Computed values

| Compound | Case | Method | Remark | log10[uptake rate on Mo(110) / uptake rate on Si3N4] at 150 °C | log10[uptake rate on Mo(110) / uptake rate on Si3N4] at 250 °C | log10[uptake rate on Mo(110) / uptake rate on Si3N4] at 350 °C |
|---|---|---|---|---|---|---|
| bare Mo(110) against amorphous Si3N4 having 4.3 NH2 and 4.3 NH sites per nm² | initial uptake of tricarbonyl(cycloheptatriene)molybdenum after the inhibitor aniline (100 Pa; a full layer wherever it stays), 10 Pa precursor partial pressure | transition-state theory on optB88-vdW//r²SCAN+rVV10 (no better than guessing on published processes) | r2SCAN+rVV10 missed its lab check on sticking probabilities; first steps on ideal surfaces, not a film's selectivity; one patch of a glass that a learned potential made; the slab has a lower form; this approach missed its lab check on selectivity; uptake on Mo(110) is rough | -10.6 | -9.1 | -8.5 |